SiGe (Pmmn), Al substituting for Si, 1 in 16; DFT-HSE06; substitutional energy 0.68 eV
KFeF3 (Pm-3m), Sr substituting for K, 1 in 8; DFT-r2SCAN (remark: doubtful: the cells may be in different spin or electronic states, so their differences needn't come from the stated change); substitutional energy -2.69 eV
tetragonal ZrNiSi (P4/nmm), Ni-site Pt, on 1 of 8 sublattice sites; SOGGA; substitutional energy -0.35 eV
monoclinic Ge8S3Se4Te (Cm), Se-site Sb (site 2 of 4), on 1 of 12 sublattice sites; DFT (LDA) (remark: doubtful: it includes the strain energy of another functional's geometry); substitutional energy 1.12 eV
hexagonal HfZrCTe (P63mc), Te-site I, on 1 of 8 sublattice sites; DFT-HSE06 (remark: doubtful); substitutional energy 1.20 eV
hexagonal Zr5Ir3 (P63/mcm), Ir-site Ru, on 1 of 12 sublattice sites; BEEF-vdW (remark: doubtful: it includes the strain energy of another functional's geometry); substitutional energy 0.87 eV
LiNi2Si (Fm-3m), Ga substituting for Si, 1 in 8; PET-OMAD-S (machine-learned potential); substitutional energy 0.72 eV
TiSnS2Se2 (P-3m1), Al substituting for Ti, 1 in 4; rVV10; substitutional energy 1.58 eV